DFT results

[rev-vdW-DF2] CH2CN adsorbed on the Al/Co-terminated CoAl(110) surface: net Bader charge on the adsorbate = -1.29 e, work function change on adsorption (one adsorbate per 0.91 nm²) = -0.22 eV, highest harmonic wavenumber of the adsorbate = 3142 cm-1